Task: estimate the PET-OMat-S (machine-learned potential) result for neutral antisite titanium on the nickel sublattice (Ti$_{\mathrm{Ni}}$) in intermetallic TiNi$_2$Cu in P4/mmm (32-site supercell, all Δμ = 0 relative to the elemental phases).
Answer: E$_{form}$ 1.19 eV

Task: estimate the SevenNet-0 (machine-learned potential) result for a neutral cadmium vacancy (V$_{\mathrm{Cd}}$) (site 5 of 7) in Cd$_7$STe$_6$ in R3m (42-site supercell, all Δμ = 0 relative to the elemental phases).
Answer: E$_{form}$ 2.07 eV

Q: What does MACE-MPA-0 (machine-learned potential) give for neutral antisite gallium on the nickel sublattice (Ga$_{\mathrm{Ni}}$) (site 1 of 3) in Y$_2$Ni$_4$Ga$_3$Si (yttrium nickel gallium silicide) in P$\bar{4}$m2 (30-site supercell, all Δμ = 0 relative to the elemental phases)?
A: The E$_{form}$ is 0.10 eV.

Q: What does MACE-MPA-0 (machine-learned potential) give for a neutral Ag vacancy in BaMg2AgSi in I4mm (25-atom cell, from the pure elements)?
A: The E$_{form}$ is 1.08 eV.

Q: What does DFT-r2SCAN give for a neutral gallium vacancy (V$_{\mathrm{Ga}}$) in ordered TiPdIn$_{0.5}$Ga$_{0.5}$ in P$\bar{6}$m2 (36-site supercell, all Δμ = 0 relative to the elemental phases)?
A: The E$_{form}$ is 1.27 eV.

Q: What does DFT-r2SCAN give for a neutral arsenic vacancy (V$_{\mathrm{As}}$) (site 1 of 3) in La$_2$AgCu$_3$As$_4$ (lanthanum silver copper arsenide) in P$\bar{4}$m2 (30-site supercell, all Δμ = 0 relative to the elemental phases)?
A: The E$_{form}$ is 0.57 eV.

Task: estimate the r2SCAN+rVV10 result for a neutral vanadium vacancy (Vac$_{\mathrm{V}}$) in Sr$_3$VN$_3$ (strontium vanadium nitride) in Cmcm (28-site supercell, all Δμ = 0 relative to the elemental phases).
Answer: E$_{form}$ 7.29 eV

Q: What does DFT-r2SCAN give for a neutral platinum vacancy (V$_{\mathrm{Pt}}$) in intermetallic PtPd$_2$Ni$_5$ in Pmm2 (32-site supercell, all Δμ = 0 relative to the elemental phases)?
A: The E$_{form}$ is 1.82 eV.

Q: What does PET-OMat-S (machine-learned potential) give for a neutral Ni-on-P antisite in ZrNi4P2 in P42/mnm (28-atom cell, from the pure elements)?
A: The E$_{form}$ is 2.61 eV.

Q: What does PET-OMat-S (machine-learned potential) give for a neutral Hf vacancy (next to 3 C and 3 N) in Hf6C3N2O in P-1 (36-atom cell, from the pure elements)?
A: The E$_{form}$ is 4.34 eV.

Q: What does r2SCAN+rVV10 give for a neutral fluorine vacancy (V$_{\mathrm{F}}$) (site 3 of 3) in W$_2$OF$_8$ in C2/m (33-site supercell, all Δμ = 0 relative to the elemental phases)?
A: The E$_{form}$ is 4.99 eV.

Q: What does DFT-r2SCAN give for a neutral copper vacancy (V$_{\mathrm{Cu}}$) (next to 3 Ga and 6 La) in intermetallic LaCuGa in P31m (27-site supercell, all Δμ = 0 relative to the elemental phases)?
A: The E$_{form}$ is 0.09 eV.